Computed values

reactant adduct in the vapor-phase protolysis step BCl3 + CH3CH2OH → BCl2OCH2CH3 + HCl, 2S+1 = 1 by ωB97X-D3(BJ) => ΔS(298 K, 1 bar) relative to separated reactants -158.7 J/(mol K), overall charge on the first reactant's atoms by Hirshfeld (stockholder) partitioning -0.38 e